[r2SCAN] beta-Ga2O3 (C2/m, #12), O–Si defect pair (O_i–Si_Ga), charge +1, at a 4-fold site of Ga and a 3-fold site of O, Cs symmetry, local vibrational mode: the highest of 5, mainly a stretch of O-O (remark: its lab check passed, but had no case like this): Δω_harm (²⁸Si→³⁰Si at defect Si) = -0.7 1/cm, Δω_harm (¹⁶O → ¹⁸O at the defect O) = -26.7 1/cm, Δω_harm (¹⁶O → ¹⁸O, one O at 1.43 Å from the defect O) = -29.2 1/cm
[r²SCAN molecular dynamics] fluorinated monoclinic HfO2(-111), with 18.3 F per nm², after adding 3.1 HF per nm², one impact of a neutral 25 eV Ar atom, incident along the normal, on a line that passes 1.60 Å from F 2.5 Å below the top and 0.76 Å from F 3.6 Å below the top, slab at 0 K, depths below the host's highest atom, negative above it (remark: the total energy wasn't well conserved; one trajectory, not a mean): kinetic energy (KE) of the substrate atoms at a simulation time of 364.4 fs = 6.24 eV, kinetic energy (KE) of the substrate atoms at a simulation time of 404.9 fs = 5.95 eV
[HSE06] H interstitial near the a-SiO2/β-Ga2O3(-201) interface, 0.1 Å into the β-Ga2O3 from interface 2, bonded to 1 O at charge +1, bonded to 1 Ga at charge -1 (remark: one site in one model; shallow levels aren't counted; its depth differs with its charge): favored defect charge state with the Fermi level at E_V of β-Ga2O3 = 1 e, lowest-formation-energy charge state, E_F at CBM of β-Ga2O3 = -1 e
[HSE06 on r²SCAN+rVV10 geometries] (Be, Ti)-codoped w-AlN with Be on 16.7% and Ti on 16.7% of cation sites, stress-free, one quasi-random Al32Be8Ti8N48 cell, lowest unconstrained path found for polarization reversal in 48 formula units: calculated bandgap (at the transition state) = 2.8 eV
[DD-PBE0 on HSE06 geometries] hexagonal La2O3 (P-3m1, #164), Hf–Hf defect pair (HfLa–HfLa), charge +1, spin 1/2, about C1 symmetry, nucleus: La with 7 O at 2.40 to 2.85 Å, 5.08 Å from the atom with the most spin (remark: this charge is never the stable one): net unpaired spin inside the atomic Voronoi polyhedron = 0.050 electrons
[harmonic transition-state theory on r²SCAN+rVV10//rev-vdW-DF2] reaction Ir(C2H4)2(Cp)* → Ir(C2H4)2* + (Cp)* on Ir(111) precovered with 5.6 NH per nm², 1.61 nm² cell (remark: the same calculation in rev-vdW-DF2 missed its lab check on clean surfaces' barriers; counts from the reactant's rearranged layer; the search may have missed a lower arrangement of the layer; a lower path, on which other bonds change too, may exist; the saddle is mainly another motion than the bond's breaking; may be too fast, as any rise to the separated fragments isn't counted): log10 of the reactive sticking probability at 300 °C, assuming no blocking by the layer = -11.9
[r2SCAN] non-crystalline In-Ga oxide of metal composition In:Ga = 2:1, O atom (bonded to 1 In and 2 Ga; 3.93 Å from the defect) at an O vacancy holding two H (charge +2; as one H on metal and a hydroxyl; the missing O was bonded to 2 In and 1 Ga; nearest metals Ga at 1.9 Å, In at 2.2 Å, In at 2.2 Å, In at 3.4 Å and In at 3.7 Å) (remark: such values missed their lab check; a learned potential made the glass): ¹⁷O QCC (C_Q) = 6.17 MHz, electric-field-gradient (EFG) asymmetry η = 0.49
[PBEsol on r²SCAN+rVV10 geometries] vacuum-separated Hf0.5Zr0.5O2 (111) slab containing 6 cation planes and constructed from the non-centrosymmetric orthorhombic structure (space group Pca2_1), polar axis c, Hf and Zr in alternate planes, 1×2 cell, with 2 × (OH⁻ added on the positive face and H⁺ added on the negative face), doped with 2 La for Hf and 1 O vacancy per 91 Å² cell, dopants in the outermost cation layer at the polarization's negative face (remark: not checked against measurements; includes a lasting rearrangement of the host; sensitive to the arrangement of H): ΔE_vac(doped) − ΔE_vac(undoped) with ΔE_vac taken as positive minus negative polar face = 0.53 eV
[HSE06 on r²SCAN geometries] amorphous In-Ga-Zn-O (In:Ga:Zn = 10:1:1), Ga atom (bonded to 4 O; 3.79 Å from the defect) at an O vacancy with one H 2.5 Å away (charge -1; as H on metal; the missing O was bonded to 2 In and 1 Ga; the metals nearest to the vacant site are In at 1.4 Å, Ga at 1.6 Å, In at 2.2 Å, In at 3.2 Å and In at 3.5 Å) (remark: such values missed their lab check; a learned potential made the glass; metals trap two of the electrons, and in HSE06 such forms are almost never as stable as charge +1): NQCC C_Q for Ga-71 = 20.9 MHz
[rev-vdW-DF2] (2×1)-reconstructed Si(100) surface with each dimer atom capped by a single H, band of the symmetric Si-Cl stretch of Cl bonded to Si (mixed with the Si-Si stretch of Si bonded to three Cl and Si; motion of the slab's own bonds; one mode per cell) at the reacting site after the step Si-H* + SiCl4 → Si-SiCl3* + HCl, 1.2 nm² cell (remark: the product may have lower forms; less sure, as it couples to atoms that were held): wave number (harmonic) = 375 1/cm
[ωB97M-V/SMD//B3LYP-D4] the fifth intermediate in the aqueous cleavage of the Si-N bond of Si(NH2)2(OH)-N(SiH3)2 (a cluster model of silicon nitride) by HF with HCl, 3 further explicit waters, etchant at 1 mol/L, its parts already together, associative path; at this point: adduct: Wiberg bond order (WBO) of the silicon–nitrogen bond to the leaving group = 0.43, net atomic charge of the silicon centre from intrinsic atomic orbitals = 1.80 e, charge of the departing N atom in the intrinsic atomic orbital basis = -1.09 e, Wiberg bond order (WBO) of the new silicon–fluorine bond = 0.49
[r²SCAN on HSE06 geometries] HfZrO4 (Pc), Sc on Hf's site next to Ti on Hf's site, polar orthorhombic phase, Hf and Zr in alternate (001) planes, charge 0, spin 1/2, about C1 symmetry, nucleus: O with 1 Sc at 2.16 Å, 1 Ti at 2.16 Å, 1 Zr at 2.28 Å and 2 O at 2.40 to 2.48 Å, with the most spin (remark: a lower, rearranged state exists): quadrupolar coupling constant χ of oxygen-17 = -11.5 MHz, net unpaired spin inside the atomic Voronoi polyhedron = 0.715 electrons
[transition-state theory with Eckart tunneling on PW6B95-D3(BJ)//ωB97X-D3(BJ)] gas-phase protolysis MoO2(acac)2 + H2O2 → MoO2(acac)(OOH) + Hacac, Hacac: acetylacetone (enol), acac: acetylacetonate (remark: the same calculation in ωB97M-V missed its lab check on rates): log10 k at 100 °C (high-pressure limit, k in cm³ molecule⁻¹ s⁻¹) = -15.6, log10 k at 200 °C (high-pressure limit, k in cm³ molecule⁻¹ s⁻¹) = -15.4, log10 k at 300 °C (high-pressure limit, k in cm³ molecule⁻¹ s⁻¹) = -15.3, log10 k at 400 °C (high-pressure limit, k in cm³ molecule⁻¹ s⁻¹) = -15.1
[TASK on r²SCAN geometries] In-doped ZnSe (F-43m, 6.25% of Zn sites substituted, 1.4×10²¹ cm⁻³), periodic array of neutral dopants, at the undoped r2SCAN lattice, no spin-orbit coupling (remark: not checked against measurements; its carriers are neither clearly free nor bound): calculated centroid of the majority-spin In s-derived in-gap level, measured from the valence band maximum = 2.46 eV, calculated onset of the majority-spin In s-derived gap state above the VBM = 2.23 eV, calculated E_top of the majority-spin In s gap level − E_VBM = 2.52 eV, filling of the majority-spin indium s level in the gap = 100 %, In site projection of the spin-majority In s-derived gap state = 33 %
[PBE0-D3(BJ) on r²SCAN+rVV10 geometries] hydrogenated amorphous carbon (a-C:H) with 36% H (modelled as C96H54), reaction C=C + NH3 → C(NH2)-CH of one molecule with one C=C bond, at one 1.34 Å bond picked as typical, with the attacked C bonded to 1 H and 2 C, and the double bond's other C to 3 C at angles of 117° and 126° to the bond (remark: barely checked against measurements; the glass is a bond-switching model; probably about 0.2 eV too low, to judge by coupled cluster on molecules): transition state energy E_TS (referenced to the free gas and pristine glass) = 3.22 eV, E_act with respect to the molecule's most favorable state next to the bond = 2.61 eV
[HSE06] monoclinic ZrO2 (P2_1/c, #14), Rh-on-Zr substitution (RhZr), charge -2, spin 1/2, about C1 symmetry, nucleus: O with 2 Zr at 1.98 to 2.00 Å and 1 Rh at 2.19 Å, 2.19 Å from the atom with the most spin (remark: this charge is never the stable one): a_iso(¹⁷O) = -58.8 MHz, ¹⁷O anisotropic HFCC A_aniso (A∥ = A_iso + 2A_aniso) = -14.4 MHz, quadrupolar coupling constant χ of oxygen-17 = -1.49 MHz, EFG asymmetry (V_xx − V_yy)/V_zz = 0.44, net unpaired spin inside the atomic Voronoi polyhedron = 0.087 electrons, spin-up minus spin-down s occupation in the atom's PAW sphere = 0.007 electrons